When Hf1 N1 S1 Ti1 in R3m is calculated with MACE-MPA-0 (machine-learned potential), the min. optical phonon freq. at Γ (imag. as negative) is 116.7 cm-1. When As1 Mg1 Sb1 in I2_12_12_1 is calculated with HSE12s, the bulk modulus B is 35 GPa. We ran optPBE-vdW on Co2 In2 Ni1 in R3m (fixed Co2NiAl2 cell) and found that its magnetic moment per atom is 0.35 Bohr magnetons per atom. We ran LDA on Ba2 Cu2 Hf1 S4 Se1 in C2/m (remark: doubtful: it includes the strain energy of another functional's geometry) and found that its energy relative to the composition-weighted average of Ba2Cu2HfS5 and Ba2Cu2HfSe5 in their C2/m forms is 13.13 meV/atom. We ran SevenNet-0 (machine-learned potential) on O8 Sr3 Ta2 in R-3m and found that its min. optical phonon freq. at Γ (imag. as negative) is -102.5 cm-1. When chalcopyrite AgTlSe2 (-2.25% (100) biaxial strain) is calculated with PET-OMAD-S (machine-learned potential) (remark: without LO-TO splitting), the highest-frequency Γ mode without LO–TO splitting is 182 cm-1. When Cs1 I5 In4 in I4/m is calculated with RS-DDH, the calculated direct gap E_g,dir is 2.887 eV. We ran GGA-PBEsol on Bi3 Ga1 Mn2 in P-4m2 and found that its min. optical phonon freq. at Γ (imag. as negative) is 26.61 cm-1. When H4 Li1 N1 S4 W1 in I-4 is calculated with HSE06+D3, the calculated direct gap E_g,dir is 2.895 eV. We ran GGA-PBEsol on In2Al3N5 in R-3m (+1% uniaxial strain along [11-20]) and found that its cell volume per atom is 10.0 Å³/atom. We ran HSE on RbBaAgVSe4 in I-4 and found that its magnetic moment per atom is 0.12 Bohr magnetons per atom. When Pt2CuGa in P4/mmm is calculated with HISS, the calculated electronic band gap is 0.00 eV. When Mo1 Ti2 Zr1 in P4/mmm is calculated with LDA, the cell volume per atom is 16.8 Å³/atom. When BaInSi2Ge in Imm2 (on the lattice of BaInGa2Ge) is calculated with GGA-PBEsol, the electronic DOS in a window of about ±0.2 eV centered on the Fermi energy is 0.486 states/eV per atom, the intraband plasma frequency ω_p (isotropic average) is 4.286 eV and the directionally averaged resistivity–mean free path product is 16.45 10⁻¹⁶ Ω m². We ran OFR2 on CoO in P42/mmc (on the lattice of CrO) and found that its magnetic moment per atom is 0.59 Bohr magnetons per atom. We ran r²SCAN on CdSi in Cmcm and found that its formation energy per atom is 0.28 eV per atom. We ran SCAN on Li2RhSb in F-43m and found that its formation energy per atom is -0.64 eV per atom. When In1 N3 Sc2 in C2/m is calculated with M06-HF, the calculated electronic band gap is 7.63 eV. We ran HSE on Pt1 Ta5 in Cmmm (fixed V5Pt cell) and found that its min. optical phonon freq. at Γ (imag. as negative) is 125.9 cm-1. When MoTi in Pm-3m is calculated with GGA-PBEsol, the electronic DOS in a window of about ±0.2 eV centered on the Fermi energy is 1.689 states/eV per atom and the average v_F is 4.242 10⁵ m/s. We ran rSCAN on Cu1 In1 Mg1 Pt1 in F-43m and found that its electronic DOS in a window of about ±0.2 eV centered on the Fermi energy is 0.279 states/eV per atom and its average v_F is 11.92 10⁵ m/s. When TaCu3 in Pm-3m is calculated with GGA-PBEsol, the bulk modulus B is 180 GPa. We ran PET-OMAD-S (machine-learned potential) on GeSi3C3Sn in R3m and found that its min. optical phonon freq. at Γ (imag. as negative) is 87.89 cm-1. When tetragonal KN3 is calculated with r²SCAN+D3(BJ), the min. optical phonon freq. at Γ (imag. as negative) is 107.9 cm-1, the average high-frequency dielectric constant is 2.514, the directionally averaged long-wavelength refractive index is 1.586 and the birefringence (n_e − n_o) is -0.226. In experiments on it, the electronic permittivity is 2.3 and the size of the birefringence is 0.14 (at 589 nm, approximate value). When Ba2CN2BrCl in Cm is calculated with SG4, the G_H is 11.23 GPa, the Young's modulus (Voigt–Reuss–Hill average) is 30.52 GPa, the highest Gamma-point phonon wavenumber of the calculated cell is 2019 cm-1, the energy relative to the composition-weighted average of Ba2CN2Br2 and Ba2CN2Cl2 in their C2/m forms is 5.523 meV/atom, the ν (Hill average) is 0.359 and the v_L (polycrystal) is 3.542 km/s. When Ba2 Ca1 Sr1 Te4 in Cmmm is calculated with DD-RSH-CAM+SOC, the calculated electronic band gap is 2.44 eV. When PbCd4SeTe4 in I4/mmm is calculated with HSE, the formation energy per atom is -0.43 eV per atom. When Br2 Hf1 I4 Na2 in C2/m is calculated with GGA-PBEsol, the static ε_r is 9.6. When Al3 As6 P1 Sb4 in R3m is calculated with r²SCAN, the formation energy per atom is -0.10 eV per atom. We ran SevenNet-l3i5 (machine-learned potential) on Mo1 N3 Nb1 Zr1 in P-3m1 and found that its G_H is 99.43 GPa, its Young's modulus (Voigt–Reuss–Hill average) is 267.5 GPa, its C11 is 406.6 GPa, its C12 is 205.8 GPa, its C13 is 216.5 GPa and its C33 is 515.2 GPa. We ran SCAN+rVV10 on Ge1 O4 Si1 in I4_1md and found that its calculated electronic band gap is 3.86 eV. We ran r²SCAN on SnSiO4 in Cmmm (+3% biaxial strain in the (010) plane) and found that its total energy per atom referenced to zero strain is 38.47 meV/atom and its mean in-plane stress (negative in compression) is 19.90 GPa.